- Nb₅W₄Rh (P4/mmm, #123): DFT (r2SCAN) mean Bader charge on niobium atoms 0.80 e, mean Bader charge on tungsten atoms -0.70 e, mean Bader charge on rhodium atoms -1.20 e
- (H3O)Br·H2O (P21/c): r2SCAN+rVV10 mean Bader charge on oxygen atoms -1.24 e, mean Bader charge on hydrogen atoms 0.64 e, mean Bader charge on bromine atoms -0.70 e
- Sr2Pb2DyCu3O8 (P4/mmm): r2SCAN+U mean Bader charge on strontium atoms 1.62 e, mean Bader charge on lead atoms 1.17 e, mean Bader charge on dysprosium atoms 2.19 e, mean Bader charge on copper atoms 0.91 e, mean Bader charge on oxygen atoms -1.31 e
- Mn₄OF₆ (P4₂/nmc, #137): r2SCAN+U mean Bader charge on manganese atoms 1.62 e, mean Bader charge on oxygen atoms -1.42 e, mean Bader charge on fluorine atoms -0.84 e
- Ag3MnCl2F6 (C2/m): r2SCAN+U mean Bader charge on silver atoms 0.86 e, mean Bader charge on manganese atoms 2.26 e, mean Bader charge on chlorine atoms -0.44 e, mean Bader charge on fluorine atoms -0.66 e
- KLi2AcI6 (R3): r2SCAN+rVV10 mean Bader charge on potassium atoms 0.84 e, mean Bader charge on lithium atoms 0.91 e, mean Bader charge on actinium atoms 2.07 e, mean Bader charge on iodine atoms -0.79 e
- La₃Cu₄Zn₄ (Immm, #71): DFT (r2SCAN) mean Bader charge on lanthanum atoms 1.44 e, mean Bader charge on copper atoms -0.73 e, mean Bader charge on zinc atoms -0.35 e
- CoRhGa₂ (Fm-3m, #225): DFT (r2SCAN) mean Bader charge on cobalt atoms -0.07 e, mean Bader charge on rhodium atoms -0.93 e, mean Bader charge on gallium atoms 0.50 e